Simulation summary

DFT-PBE run on PtPdSi (space group I4̄m2, no. 119), Cu atom occupying a Pd lattice site (Cu_Pd), site fraction 1/8 finished: a = 4.049 Å, unit-cell parameter c = 5.718 Å, average bond length at the dopant site (4 nearest neighbors) = 2.469 Å, volume change per atom = -0.459 %